Simulation summary

When the gas-phase reaction Zn(C2H5)2 → Zn(C2H5) + C2H5 is calculated with ωB97M(2)//PBE0-D3(BJ) (remark: not checked against measurements), the molar reaction enthalpy at 298 K is 283.2 kJ mol⁻¹. When Zr at the Zn position (Zr_Zn) in Zn7MgSe8 in F-43m, #216 (atomically ordered alloy, substitution at the 4b Wyckoff site, 4 neighbouring Se atoms, average site–Se distance 2.47 Å) is calculated with r2SCAN with HSE06 band edges (remark: a further charge may be stable), the most positive stable charge is 2 e and the lowest charge state that is stable is 0.00 e. We ran r2SCAN+rVV10 on perovskite SrZrO3 with 1 In for Zr and 1 Nb for Zr in 8 formula units (lowest arrangement found, stress-free, space group P-1) (remark: not checked against measurements) and found that its average Sr–ligand bond length is 2.671 angstrom, its minimum bond length around Sr is 2.478 angstrom, its effective number of neighbours coordinating strontium is 7.9, its largest Sr displacement magnitude u_max from ideal positions is 0.22 angstrom, its average Zr–ligand bond length is 2.094 angstrom and its minimum bond length around Zr is 2.057 angstrom. When an extra Cl atom in amorphous Ti35Si22N43 (mean over cells, at the most stable site) is calculated with r2SCAN (remark: a most stable site has a host atom moved to another place, and a lower one may have been missed; a learned potential made the glass), the CN of Cl is 5.3. We ran r2SCAN+rVV10 on one N2 molecule in amorphous MgAl2O4 (at one cell's lowest site, centred 2.23 Å from the nearest atom of the undisturbed glass, closest contact N to O 2.39 Å, at rest) (remark: a learned potential made the glass; bonds of the glass change) and found that its largest harmonic wavenumber of the guest species with the host immobilized is 2410 cm-1, its 2nd largest harmonic wavenumber of the guest species with the host immobilized is 380 cm-1, its 3rd highest harmonic frequency of the guest (host atoms fixed) is 300 cm-1, its 4th highest harmonic normal-mode frequency of the gas species with the glass network fixed is 290 cm-1, its 5th highest harmonic normal-mode frequency of the gas species with the glass network fixed is 240 cm-1 and its 6th highest harmonic normal-mode frequency of the gas species with the glass network fixed is 180 cm-1. We ran HSE06 on Al at the Ti position adjacent to interstitial H (Al_Ti–H_i) in tetragonal TiSrO3 in I4/mcm, #140 (charge +1, spin 1/2, about C1 symmetry, nucleus: O with 2 Ti at 1.94 to 1.99 Å and 3 Sr at 2.63 to 2.85 Å, 5.25 Å from the atom with the most spin) (remark: some of the distortion may be the host's own) and found that its spin-up minus spin-down p occupation in the atom's PAW sphere is 0.020 electrons. When gaseous Rh(EtCp)(CO) (name: carbonyl(ethylcyclopentadienyl)rhodium) is calculated with G0W0@ωB97X-D3(BJ)//ωB97X-D3(BJ) (remark: not checked against measurements; a ground state's spin is unsure), the BE of occupied level 7 (levels counted from the highest, degeneracies grouped) is 12.5 eV, the BE of occupied level 8 (levels counted from the highest, degeneracies grouped) is 13.3 eV, the BE of occupied level 9 (levels counted from the highest, degeneracies grouped) is 13.8 eV, the BE of occupied level 10 (levels counted from the highest, degeneracies grouped) is 14.2 eV, the BE of occupied level 11 (levels counted from the highest, degeneracies grouped) is 14.6 eV and the BE of occupied level 12 (levels counted from the highest, degeneracies grouped) is 14.9 eV. We ran PBEsol on fluorine interfacial diffusion at the coincidence-lattice interface of Cu(111) against Ru(0001) (coincidence lattice with 13:12 surface cells, θ = 16.1°, ε(Ru) = -2.7%, -2.7%) (remark: the same calculation in r2SCAN missed its lab check; an idealized interface) and found that its E_seg relative to the most stable bulk Cu site (negative = bound) is -0.49 eV. When the reaction O-InMe2* + OH → O-InMe(OH)* + Me (ligand's substitution by a radical; following O-H* + InMe3 → O-InMe2* + CH4; the grafted In is bonded to one O and one OH of the surface) on hydroxylated In2O3 (bixbyite) (111), 3.4 bridging OH/nm^2 (1.78 nm² supercell) is calculated with HSE06-D3(BJ)//r2SCAN+rVV10 (remark: not checked against measurements; a barrierless path may exist; a lower path may exist; other bonds change too), the overall activation energy, largest rise from any state to a later one, with desorption included is 0.19 eV. When an O atom (in C2F3O2; bonded to C, and to Cu of the surface) of reacted CF3COOH (split into C2F3O2 (on Cu) and H (on O)) on Cu2O(111) (clean surface) (coverage 0.81 × 10¹⁴ cm⁻²) is calculated with r2SCAN ΔSCF on r2SCAN+rVV10 geometries (remark: not checked against measurements; another termination may be more stable; the surface is metastable, as it has a lower form; includes a rearrangement of the slab; other products may be lower), the O 1s core-level shift (CLS) from the line of O bound to C in gas-phase CF3COOH is -2.16 eV, the initial-state term of ΔEB(O 1s) relative to O attached to C in CF3COOH gas is 0.17 eV and the final-state contribution to the O 1s core-level shift relative to O bonded to C in gas-phase CF3COOH is -2.33 eV. When 3C-SiC (F-43m) with Zn on 1.56% of the C sites (7.6×10²⁰ cm⁻³) (periodic array of neutral dopants, at the undoped r2SCAN lattice, no spin-orbit coupling) is calculated with TASK on r2SCAN geometries (remark: not checked against measurements), the unfolded valence-band dispersion velocity relative to the undoped valence band, at the energy where one hole per dopant would be accommodated is 0.87, the Bloch character retained by the unfolded valence band at the energy to which one hole per dopant would empty it is 83 %, the Zn-projected weight of the valence band at the energy reached by one hole per dopant is 0.5 % and the percentage of valence-band character on the replaced atom in the pristine host at the Fermi energy set by one hole per dopant is 1.1 %. We ran HSE06-D3(BJ)//r2SCAN+rVV10 on the reaction Ga(CH3)3(g) → Ga(CH3)2* + CH3* (dissociative adsorption; Ga(CH3)2 goes to the Sb atom and CH3 to the Ga atom) at two bonded surface atoms (bare Ga and bare Sb) on bare GaAs(110) (1.35 nm² supercell) (remark: not checked against measurements) and found that its adsorption energy of the reactant before it reacts (negative values mean binding) is -1.03 eV and its ΔE_rxn from the separated reactants to the product is -1.44 eV.